Calculated properties

According to a mean-field microkinetic model on optB88-vdW//rev-vdW-DF2 (worse than guessing on published processes), thermal ALD of Cu on Cu(111) from [Cu(iPr-amd)]2, then AlH3(N(CH3)3) (doses: 10 Pa for 2 s then 100 Pa for 10 s, with 5 s purges, iPr-amd: N,N'-diisopropylacetamidinate) (remark: this model missed its lab check; the precursor already loosens a ligand as it lands; the model has no sink for the precursor's carbon, so any that stays limits growth; unlimited, CVD-like growth from an endless supply of gas, off the film's composition, with solid Cu3Al favoured; the co-reactant alone keeps depositing its own metal) has a net Cu deposition per ALD cycle at 200 °C of 390 atoms/nm².